Calculated properties

PBEsol on HSE06 geometries run on m-ZrO₂, substitutional Ta impurity at the Zr site adjacent to a substitutional Ga impurity at the Zr site (Ta_Zr–Ga_Zr), charge +1, spin 1/2, about C1 symmetry, nucleus: Zr with 7 O at 2.04 to 2.27 Å, 2.27 Å from the atom with the most spin (remark: a lower, rearranged state exists) finished: quadrupole interaction constant eQV_zz/h for zirconium-91 = -31.1 MHz, ∫(ρ↑ − ρ↓) dV over the atom's Voronoi cell = -0.012 electrons
r2SCAN on HSE06 geometries run on ordered Hf₀.₅Zr₀.₅O₂ [Pc], substitutional Mg impurity at the Hf site adjacent to a substitutional La impurity at the Hf site (Mg_Hf–La_Hf), polar orthorhombic phase, Hf and Zr in alternate (001) planes, charge 0, spin 1/2, about C1 symmetry, nucleus: Zr with 7 O at 2.04 to 2.30 Å, 2.1 Å from the atom with the most spin (remark: a lower, rearranged state exists) finished: quadrupole interaction constant eQV_zz/h for zirconium-91 = -50.9 MHz, ∫(ρ↑ − ρ↓) dV over the atom's Voronoi cell = -0.008 electrons